Calculated properties

crystal  symmetry  theory  result
triclinic AgAuI6  P-1  r2SCAN+rVV10  distance between the nearest gold and iodine atoms 2.67 Å; nearest-neighbour I–I distance 2.77 Å; distance between the nearest silver and iodine atoms 2.94 Å
monoclinic PdBiSb  P2_1/m  r2SCAN+rVV10  distance between the nearest palladium and antimony atoms 2.72 Å; distance between the nearest palladium and bismuth atoms 2.84 Å
monoclinic CaLa8S12  Cc  DFT (r2SCAN)  distance between the nearest calcium and sulfur atoms 2.89 Å; distance between the nearest lanthanum and sulfur atoms 2.92 Å
tetragonal Sr2CaBr6  P4_2/mnm  r2SCAN+rVV10  distance between the nearest calcium and bromine atoms 2.89 Å; distance between the nearest strontium and bromine atoms 3.02 Å
monoclinic Cs3GaTe3  C2/m  r2SCAN+rVV10  distance between the nearest gallium and tellurium atoms 2.60 Å; distance between the nearest cesium and tellurium atoms 3.70 Å
monoclinic C13H21NO2S2  P2_1  r2SCAN+rVV10  distance between the nearest hydrogen and oxygen atoms 0.98 Å; distance between the nearest hydrogen and nitrogen atoms 1.02 Å; distance between the nearest carbon and hydrogen atoms 1.08 Å; nearest-neighbour C–C distance 1.37 Å; distance between the nearest oxygen and sulfur atoms 1.52 Å; distance between the nearest carbon and sulfur atoms 1.72 Å
rhombohedral Ba3Au2Al7  R-3m  DFT (r2SCAN)  distance between the nearest gold and aluminum atoms 2.66 Å; nearest-neighbour Al–Al distance 2.91 Å; distance between the nearest barium and gold atoms 3.45 Å; distance between the nearest barium and aluminum atoms 3.50 Å
tetragonal CuAu6Zn  P4/mmm  DFT (r2SCAN)  nearest-neighbour Au–Au distance 2.84 Å; distance between the nearest copper and gold atoms 2.84 Å; distance between the nearest gold and zinc atoms 2.85 Å
rhombohedral Gd2H4Te  R-3m  DFT (r2SCAN)  distance between the nearest gadolinium and hydrogen atoms 2.25 Å; distance between the nearest gadolinium and tellurium atoms 3.15 Å
orthorhombic V2PdPt  Cmmm  DFT (r2SCAN)  distance between the nearest palladium and platinum atoms 2.71 Å; nearest-neighbour V–V distance 2.71 Å
monoclinic Li2Pd3Ag4  C2/m  DFT (r2SCAN)  distance between the nearest lithium and palladium atoms 2.70 Å; distance between the nearest lithium and silver atoms 2.77 Å; distance between the nearest palladium and silver atoms 2.77 Å
ZrNbO4  P21/c  DFT (r2SCAN)  distance between the nearest niobium and oxygen atoms 2.01 Å; distance between the nearest zirconium and oxygen atoms 2.08 Å
LiAcNpO5  C2/c  DFT (r2SCAN)  distance between the nearest lithium and oxygen atoms 1.97 Å; distance between the nearest neptunium and oxygen atoms 2.00 Å; distance between the nearest actinium and oxygen atoms 2.46 Å
monoclinic GeOF2  C2/m  r2SCAN+rVV10  distance between the nearest germanium and fluorine atoms 1.72 Å; distance between the nearest germanium and oxygen atoms 1.74 Å
monoclinic Sr2NiPtO6  P2_1/c  r2SCAN+U  distance between the nearest platinum and oxygen atoms 1.95 Å; distance between the nearest nickel and oxygen atoms 2.04 Å; distance between the nearest strontium and oxygen atoms 2.51 Å
tetragonal WRh3Al2  P4/mmm  DFT (r2SCAN)  distance between the nearest rhodium and aluminum atoms 2.55 Å; distance between the nearest tungsten and rhodium atoms 2.76 Å